Mo3Co2PtAl2 (Pm), neutral Al-on-Mo antisite (site 3 of 3), 32-atom host supercell by PBEsol => average outward displacement of the defect's nearest neighbors -0.015 Å, largest host-atom relaxation distance 0.143 Å
GaGeTe3 (P-31m) by rVV10 => ΔHf -0.09 eV per atom
BaBiS2F (P4/nmm), (100) surface, 4.2 Å film by HSE06 => specific surface energy 0.24 J m⁻²
Co5CuAl6 (Cmmm) by LDA => N(E) within ~0.4 eV of EF 0.566 states/eV per atom, maximum atom-resolved spin moment 0.001 Bohr magnetons
RbCl2 (I4/mmm), Se replacing Cl (6-fold site), site fraction 1/20 by r2SCAN => a 4.498 Å, unit cell dimension c 20.66 Å, ΔV/V (per-atom volumes) -1.320 %
ZrPdIn5 (P4/mmm) by TM => N(E) within ~0.4 eV of EF 0.462 states/eV per atom
BiSbSe3 (Cm) by LDA => calculated E_gap 0.24 eV
HfNiGe (F-43m), neutral Ni self-interstitial, 24-atom host supercell by PBEsol => calculated occupied-unoccupied gap 0.000 eV